DFT results

CsRbO₂ (#59) (1/1 superlattice) was studied in GGA-PBEsol, where its energy of formation equals -1.11 eV per atom.

HfTiZr₂N₄ (#187) (1/1 superlattice) was studied in r²SCAN (remark: doubtful: it includes the strain energy of another functional's geometry), where its energy of formation equals -1.89 eV per atom.

BaSrCl4 (P4/mmm) (1 + 1 superlattice) was studied in DFT-LDA (remark: doubtful: it includes the strain energy of another functional's geometry), where its energy of formation equals -2.73 eV per atom.

SrBaHfSnO₆ (#99) (1/1 superlattice) was studied in DFT-LDA, where its energy of formation equals -3.22 eV per atom.